First-principles data

(110) Ba1 Cs1 H6 Ir1 surface (F-43m, no. 216), 8.8 Å thick layer
functional: r²SCAN
electron affinity (EA): 1.4 eV

Ba1 Mg1 S2, (001)-oriented slab, about 9 Å thick, orientation given in the ordered crystal's axes, with strontium in place of the outermost barium
functional: HSE
electron affinity (EA): 1.8 eV